crystal	space group	theory	remark	result	experimental value
Sr<sub>8</sub>SnPbO<sub>12</sub>	No. 148	DFT (r2SCAN)	-	mass per unit volume 5.805 g cm⁻³; average nearest-neighbor distance 2.291 Å; cell parameter a 9.983 Å; cell length c 12.12 Å; average bond length from Sn to its 6 closest atoms 2.109 Å; average bond length from Pb to its 6 closest atoms 2.201 Å	-
Hg3Te2Se	Pm	DFT (r2SCAN)	-	mass per unit volume 7.716 g cm⁻³; average nearest-neighbor distance 2.751 Å; cell parameter a 7.881 Å; lattice constant b 4.565 Å; cell length c 11.51 Å; angle β between the conventional lattice vectors a and c 103.3 °	-
Lu<sub>4</sub>AlGa<sub>3</sub>C<sub>4</sub>	No. 8	DFT (r2SCAN)	-	mass per unit volume 9.033 g cm⁻³; average nearest-neighbor distance 2.165 Å; cell parameter a 6.717 Å; lattice constant b 9.763 Å; cell length c 5.767 Å; angle β between the conventional lattice vectors a and c 106.9 °	-
Ge4Zn2O4BrCl3	P1	r2SCAN+rVV10	-	mass per unit volume 4.497 g cm⁻³; average nearest-neighbor distance 2.128 Å; cell parameter a 6.103 Å; lattice constant b 6.579 Å; cell length c 6.840 Å; average bond length from Cl to its 2 closest atoms 2.436 Å	-
Cu<sub>4</sub>ZnCdAl<sub>2</sub>Te<sub>8</sub>	No. 38	DFT (r2SCAN)	-	mass per unit volume 5.624 g cm⁻³; average nearest-neighbor distance 2.596 Å; cell parameter a 8.533 Å; lattice constant b 8.518 Å; cell length c 12.24 Å; average bond length from Zn to its 4 closest atoms 2.657 Å	-
ZnCdHg6Te8	Pm	DFT (r2SCAN)	-	mass per unit volume 7.204 g cm⁻³; average nearest-neighbor distance 2.784 Å; cell parameter a 7.560 Å; lattice constant b 9.201 Å; cell length c 7.960 Å; angle β between the conventional lattice vectors a and c 90.01 °	-
Zr<sub>3</sub>Rh<sub>2</sub>PdAl<sub>2</sub>In	No. 38	DFT (r2SCAN)	-	mass per unit volume 7.776 g cm⁻³; average nearest-neighbor distance 2.665 Å; cell parameter a 3.436 Å; lattice constant b 12.62 Å; cell length c 7.433 Å; average bond length from Al to its 4 closest atoms 2.623 Å	-
Hf<sub>8</sub>B<sub>3</sub>C<sub>5</sub>	No. 139	DFT (r2SCAN)	-	mass per unit volume 12.18 g cm⁻³; average nearest-neighbor distance 2.335 Å; cell parameter a 6.643 Å; cell length c 9.397 Å; average bond length from C to its 6 closest atoms 2.342 Å; average bond length from B to its 6 closest atoms 2.360 Å	-
D03 Mn<sub>3</sub>Si	-	DFT (r2SCAN)	doubtful	mass per unit volume 7.406 g cm⁻³	density = 6.72 g/cm³
CoNi3Pt4Se16	P1	r2SCAN+rVV10	-	mass per unit volume 8.095 g cm⁻³; average nearest-neighbor distance 2.412 Å; cell parameter a 8.102 Å; lattice constant b 8.107 Å; cell length c 8.866 Å; average bond length from Co to its 6 closest atoms 2.378 Å	-
K<sub>2</sub>Li<sub>4</sub>LuScSb<sub>4</sub>	No. 12	DFT (PBEsol)	-	mass per unit volume 4.395 g cm⁻³; average nearest-neighbor distance 2.889 Å; cell parameter a 18.47 Å; lattice constant b 4.616 Å; cell length c 7.992 Å; angle β between the conventional lattice vectors a and c 115.6 °	-
Ir<sub>2</sub>Sn	No. 62	DFT (r2SCAN)	-	mass per unit volume 17.36 g cm⁻³; average nearest-neighbor distance 2.686 Å; cell parameter a 5.683 Å; lattice constant b 4.109 Å; cell length c 8.243 Å; average bond length from Ir to its 13 closest atoms 2.898 Å	-
Ga<sub>4</sub>Bi<sub>3</sub>Sb	No. 215	DFT (r2SCAN)	-	mass per unit volume 6.838 g cm⁻³; average nearest-neighbor distance 2.705 Å; cell parameter a 6.296 Å; average bond length from Sb to its 4 closest atoms 2.684 Å; average bond length from Bi to its 4 closest atoms 2.740 Å	-
FeNiRh<sub>4</sub>S<sub>8</sub>	No. 216	DFT (r2SCAN)	-	mass per unit volume 5.810 g cm⁻³; average nearest-neighbor distance 2.207 Å; cell parameter a 9.636 Å; average bond length from Fe to its 4 closest atoms 2.113 Å; average bond length from Ni to its 4 closest atoms 2.175 Å	-
Bi6Se2S4Te3	Cm	HSE06+D3	-	mass per unit volume 7.224 g cm⁻³; average nearest-neighbor distance 2.893 Å; cell parameter a 7.186 Å; lattice constant b 12.45 Å; cell length c 10.16 Å; angle β between the conventional lattice vectors a and c 103.6 °	-
Rb<sub>2</sub>MoWCl<sub>12</sub>	No. 166	DFT (r2SCAN)	-	mass per unit volume 3.219 g cm⁻³; average nearest-neighbor distance 2.475 Å; cell parameter a 9.535 Å; cell length c 17.22 Å; average bond length from W to its 6 closest atoms 2.320 Å; average bond length from Mo to its 6 closest atoms 2.349 Å	-
MoRu3Ge4	R3	DFT (r2SCAN)	-	mass per unit volume 9.831 g cm⁻³; average nearest-neighbor distance 2.452 Å; cell parameter a 6.910 Å; cell length c 8.451 Å; average bond length from Ru to its 13 closest atoms 2.794 Å; average bond length from Mo to its 13 closest atoms 2.794 Å	-
Hf8Ni6CuAu	Cm	DFT (r2SCAN)	-	mass per unit volume 12.75 g cm⁻³; average nearest-neighbor distance 2.625 Å; cell parameter a 10.67 Å; lattice constant b 8.211 Å; cell length c 6.740 Å; angle β between the conventional lattice vectors a and c 115.8 °	-
RaIrPtSe<sub>5</sub>O	No. 1	DFT (r2SCAN)	-	mass per unit volume 7.315 g cm⁻³; average nearest-neighbor distance 2.325 Å; cell parameter a 5.879 Å; lattice constant b 5.902 Å; cell length c 7.277 Å; average bond length from O to its 2 closest atoms 2.028 Å	-
rhombohedral KZn4Bi3	R-3m	DFT (r2SCAN)	-	mass per unit volume 6.763 g cm⁻³; average nearest-neighbor distance 2.849 Å; cell parameter a 4.560 Å; cell length c 37.94 Å; average bond length from Zn to its 4 closest atoms 2.835 Å	-
Rb2AlInBi2H2	Pm	hybrid DFT (HSE06)	-	mass per unit volume 5.075 g cm⁻³; average nearest-neighbor distance 2.274 Å; mean shortest distance from In to any other atom 1.835 Å; mean shortest distance from Al to any other atom 1.651 Å	-
Sr<sub>3</sub>CaS<sub>2</sub>Cl<sub>4</sub>	No. 6	r2SCAN+D3(BJ)	-	mass per unit volume 2.954 g cm⁻³; average nearest-neighbor distance 2.834 Å; cell parameter a 7.373 Å; lattice constant b 4.250 Å; cell length c 9.462 Å; angle β between the conventional lattice vectors a and c 105.3 °	-
Sc<sub>2</sub>C<sub>3</sub>N<sub>6</sub>	No. 155	hybrid DFT (HSE06)	-	mass per unit volume 2.319 g cm⁻³; average nearest-neighbor distance 1.393 Å; cell parameter a 5.966 Å; cell length c 14.63 Å; average bond length from Sc to its 6 closest atoms 2.213 Å	-
SrLiAgO<sub>2</sub>	No. 115	hybrid DFT (HSE06)	-	mass per unit volume 5.029 g cm⁻³; average nearest-neighbor distance 2.056 Å; cell parameter a 5.480 Å; cell length c 10.31 Å; average bond length from Ag to its 2 closest atoms 2.072 Å	-
CaYAgTe<sub>3</sub>	No. 63	DFT (r2SCAN)	-	mass per unit volume 5.731 g cm⁻³; average nearest-neighbor distance 2.909 Å; cell parameter a 4.331 Å; lattice constant b 14.50 Å; cell length c 11.43 Å; average bond length from Y to its 10 closest atoms 3.319 Å	-
Zr<sub>3</sub>SiS<sub>8</sub>	No. 164	r2SCAN+D3(BJ)	-	mass per unit volume 3.567 g cm⁻³; average nearest-neighbor distance 2.434 Å; cell parameter a 7.202 Å; cell length c 5.786 Å; average bond length from Si to its 6 closest atoms 2.354 Å; average bond length from Zr to its 6 closest atoms 2.559 Å	-
ZrTiTe<sub>2</sub>Se<sub>2</sub>	No. 10	r2SCAN+D3(BJ)	-	mass per unit volume 5.769 g cm⁻³; average nearest-neighbor distance 2.657 Å; cell parameter a 6.530 Å; lattice constant b 3.772 Å; cell length c 12.91 Å; angle β between the conventional lattice vectors a and c 90.06 °	-
H8N2IBr	P4mm	HSE06+D3	-	mass per unit volume 2.646 g cm⁻³; average nearest-neighbor distance 1.273 Å; cell parameter a 5.931 Å; average bond length from I to its 4 closest atoms 2.564 Å; average bond length from Br to its 4 closest atoms 2.392 Å	-
Co<sub>5</sub>RhNi<sub>5</sub>	No. 1	DFT (PBEsol)	-	mass per unit volume 9.701 g cm⁻³; average nearest-neighbor distance 2.435 Å; cell parameter a 4.288 Å; lattice constant b 5.543 Å; cell length c 5.555 Å; average bond length from Rh to its 12 closest atoms 2.504 Å	-
Sc<sub>2</sub>TaNbO<sub>8</sub>	No. 3	DFT (r2SCAN)	-	mass per unit volume 5.802 g cm⁻³; average nearest-neighbor distance 1.946 Å; average bond length from Ta to its 6 closest atoms 2.013 Å; average bond length from Nb to its 6 closest atoms 2.016 Å	-
Ru12AlGa2	I4/m	DFT (r2SCAN)	-	mass per unit volume 11.14 g cm⁻³; average nearest-neighbor distance 2.644 Å; cell parameter a 6.024 Å; cell length c 11.33 Å; average bond length from Ga to its 12 closest atoms 2.700 Å; average bond length from Al to its 12 closest atoms 2.686 Å	-
FePt<sub>2</sub>Mn	No. 65	DFT (r2SCAN)	-	mass per unit volume 14.31 g cm⁻³; average nearest-neighbor distance 2.697 Å; average bond length from Mn to its 12 closest atoms 2.745 Å	-